Calculated properties

diamond cubic Si (space group Fd-3m), Ru on Si's site, neutral, 1e20 defects/cm³ by HSE06 (partly with r2SCAN force constants) + T-matrix and Boltzmann transport (remark: the same calculation in r2SCAN missed its lab check; from a small supercell, whose images affect the defect strongly) => phononic thermal conductivity k_ph at 200 K 119 W/m·K, phononic thermal conductivity k_ph at 400 K 65.3 W/m·K, phononic thermal conductivity k_ph at 600 K 46.2 W/m·K
3C-SiC (space group F-43m), interstitial Fe, neutral, 2 unpaired electrons, 1e20 defects/cm³ by r2SCAN + T-matrix and Boltzmann transport (remark: this method missed its lab check; leaves out scattering by the defect's spin or reorientation; may not be converged in the phonon mesh) => phononic thermal conductivity k_ph at 200 K 272 W/m·K, phononic thermal conductivity k_ph at 400 K 156 W/m·K, phononic thermal conductivity k_ph at 600 K 113 W/m·K
beta-gallium sesquioxide (space group C2/m, #12), N replacing O (N(O)), 3-coordinated O site shared by two Ga tetrahedra, net charge +1, nitrogen shifted off the lattice site, phonon–carrier scattering omitted, N_defect = 1×10^20 cm^-3, orientation-averaged by PBEsol (partly with r2SCAN force constants) + T-matrix and Boltzmann transport (remark: the same calculation in r2SCAN missed its lab check on dopants that give free carriers; the defect's scattering is probably a little low) => phononic thermal conductivity k_ph at 200 K 24.0 W/m·K, phononic thermal conductivity k_ph at 400 K 11.2 W/m·K, phononic thermal conductivity k_ph at 600 K 7.43 W/m·K
cubic boron monoarsenide, Si replacing As (Si(As)), [defect] = 1×10²⁰ cm⁻³, q = -1, ignoring scattering from mobile carriers by HSE06 (partly with r2SCAN force constants) + T-matrix and Boltzmann transport (remark: the same calculation in r2SCAN missed its lab check on dopants that give free carriers) => phononic thermal conductivity k_ph at 200 K 371 W/m·K, phononic thermal conductivity k_ph at 400 K 227 W/m·K, phononic thermal conductivity k_ph at 600 K 175 W/m·K
C (space group Fd-3m), interstitial N, charge -1, no free-carrier scattering, 1e20 defects/cm³ by HSE06 (partly with r2SCAN force constants) + T-matrix and Boltzmann transport (remark: the same calculation in r2SCAN missed its lab check on dopants that give free carriers; from a small supercell, whose images affect the defect strongly) => phononic thermal conductivity k_ph at 200 K 2200 W/m·K, phononic thermal conductivity k_ph at 400 K 735 W/m·K, phononic thermal conductivity k_ph at 600 K 560 W/m·K
cassiterite (tin(IV) oxide), Ga replacing Sn (Ga(Sn)), -1 charge state, 1 × 10²⁰ defects per cm³, excluding scattering by free carriers, isotropic average by r2SCAN + T-matrix and Boltzmann transport (remark: this method missed its lab check on dopants that give free carriers; the defect's scattering is probably a little low) => phononic thermal conductivity k_ph at 200 K 69.9 W/m·K, phononic thermal conductivity k_ph at 400 K 31.1 W/m·K, phononic thermal conductivity k_ph at 600 K 19.9 W/m·K
c-boron nitride, P replacing B (P(B)), [defect] = 1×10²⁰ cm⁻³, q = +2, ignoring scattering from mobile carriers by PBEsol (partly with r2SCAN force constants) + T-matrix and Boltzmann transport (remark: the same calculation in r2SCAN missed its lab check on dopants that give free carriers; the defect's scattering is probably a little low) => phononic thermal conductivity k_ph at 200 K 1020 W/m·K, phononic thermal conductivity k_ph at 400 K 398 W/m·K, phononic thermal conductivity k_ph at 600 K 304 W/m·K
rhombohedral IGZO (space group R3m, #160), Fe replacing Ga (Fe(Ga)), ordered host, defect charge +1, spin moment 4 μ_B per defect, carrier scattering of phonons omitted, defect density 1E20/cm³, direction-averaged by HSE06 (partly with r2SCAN force constants) + T-matrix and Boltzmann transport (remark: the same calculation in r2SCAN missed its lab check on dopants that give free carriers; the defect's scattering is probably a little low; leaves out scattering by the defect's spin or reorientation; the change in the bonds probably reaches beyond the atoms calculated; the real, disordered material conducts heat much less well) => phononic thermal conductivity k_ph at 200 K 42.1 W/m·K, phononic thermal conductivity k_ph at 400 K 17.2 W/m·K, phononic thermal conductivity k_ph at 600 K 10.8 W/m·K
cubic aluminum monophosphide, Sb replacing Al (Sb(Al)), [defect] = 1×10²⁰ cm⁻³, q = +2, ignoring scattering from mobile carriers by HSE06 (partly with r2SCAN force constants) + T-matrix and Boltzmann transport (remark: the same calculation in r2SCAN missed its lab check on dopants that give free carriers; the defect's scattering is probably a little low) => phononic thermal conductivity k_ph at 200 K 58.3 W/m·K, phononic thermal conductivity k_ph at 400 K 34.5 W/m·K, phononic thermal conductivity k_ph at 600 K 25.1 W/m·K
gallium monophosphide, Al replacing Ga (Al(Ga)), neutral charge state, defect density 1×10²⁰ cm⁻³ by PBEsol (partly with r2SCAN force constants) + T-matrix and Boltzmann transport (remark: the same calculation in r2SCAN missed its lab check) => phononic thermal conductivity k_ph at 200 K 108 W/m·K, phononic thermal conductivity k_ph at 400 K 51.8 W/m·K, phononic thermal conductivity k_ph at 600 K 32.6 W/m·K
β-trisilicon tetranitride (space group P6₃/m, #176), Ge replacing Si (Ge(Si)), q = -2, Ge relaxed into a vacancy–Ge_i-like complex, phonon–electron scattering omitted, n_def = 1 × 10^20 cm^-3, directional avg. by r2SCAN + T-matrix and Boltzmann transport (remark: this method missed its lab check on dopants that give free carriers; the defect's scattering is probably a little low; may not be converged in the phonon mesh; this method makes the pure crystal's conductivity far too high) => phononic thermal conductivity k_ph at 200 K 114 W/m·K, phononic thermal conductivity k_ph at 400 K 62.9 W/m·K, phononic thermal conductivity k_ph at 600 K 45.6 W/m·K
indium monophosphide, Cu interstitial (Cuᵢ), [defect] = 1×10²⁰ cm⁻³, q = +1, ignoring scattering from mobile carriers by PBEsol (partly with r2SCAN force constants) + T-matrix and Boltzmann transport (remark: the same calculation in r2SCAN missed its lab check on dopants that give free carriers; the defect's scattering is probably a little low; rough, as an atom is too loosely held to be harmonic) => phononic thermal conductivity k_ph at 200 K 29.2 W/m·K, phononic thermal conductivity k_ph at 400 K 16.8 W/m·K, phononic thermal conductivity k_ph at 600 K 11.6 W/m·K